{"compound": "Mo(HF)(NH)F₄ bound to the (001) face of β-Mo₂N terminated by both molybdenum and nitrogen", "method": "rev-vdW-DF2", "remark": "a bond is so stretched that an adsorbate may be little more than its pieces; some starts fell apart, so it may be short-lived", "Mo-N bond length of the adsorbed species [Å]": 1.99, "N-H bond length of the adsorbed species [Å]": 1.03}